1. Im-3m Mo(110) on P-31m CaSb2O6(11-20): r2SCAN+rVV10 (remark: this method failed a lab check: work of separation) W_sep 3.86 J m-2
2. F-43m AlAs(110) on F-43m CdTe(110): r2SCAN+rVV10 W_sep 0.483 J m-2, minimum atom–atom distance between film and substrate 2.58 Å, interfacial dipole 0.132 eV